First-principles data

(101)-oriented alpha-cristobalite SiO2 with a silanol number of 4.9 OH/nm2 (all single silanols), reaction Y-O-H* + SiH(NMe2)3 → Y-O-SiH(NMe2)2* + HNMe2 (next cycle's ligand exchange; following O-H* + YCp3 → O-Y(C5H5)2* + CpH and then O-Y(C5H5)2* + H2O → O-Y(C5H5)(OH)* + CpH and then O-Y(C5H5)(OH)* + H2O → O-Y(OH)2* + CpH; the grafted Y is bonded to three O and one OH of the surface), 1.63 nm² cell | transition-state theory on HSE06-D3(BJ)//r²SCAN+rVV10 (remark: r2SCAN+rVV10 missed its lab check on barriers; a barrierless path may exist; a higher saddle may lie on the way; a surface group had already gained or lost an atom, unlike in the equation; the reference surface relaxed to a lower form; the starting fragment isn't quite the equation's) | log10 surface reaction rate constant (s⁻¹, from the adsorbed state, 100 °C): -3.6 | log10 surface reaction rate constant (s⁻¹, from the adsorbed state, 200 °C): -0.4 | log10 surface reaction rate constant (s⁻¹, from the adsorbed state, 300 °C): 1.6 | log10 surface reaction rate constant (s⁻¹, from the adsorbed state, 400 °C): 3.1